Simulation summary

- Se2 Sn1 [P4<sub>2</sub>/nmc], temperature: 300, bands: hse06, carriers: electrons, doping: 19: AMSET (r²SCAN's bands fitted to HSE06's, with spin-orbit coupling) share of polar phonons in the pure crystal's scattering of electrons at 300 K 98 %, rate at which polar phonons scatter electrons in the pure crystal at 300 K 40.4 per ps, conductivity with 10¹⁹ electrons per cm³ at 300 K by AMSET 581 S/cm, Seebeck coefficient with 10¹⁹ electrons per cm³ at 300 K by AMSET -109 μV/K